Simulation summary

When Mg2SeIBr (space group C2/m) is calculated with SCAN (remark: doubtful: it includes the strain energy of another functional's geometry), the energy of mixing from Mg2SeI2 and Mg2SeBr2 in the P-3m1 structure is -0.940 meV/atom.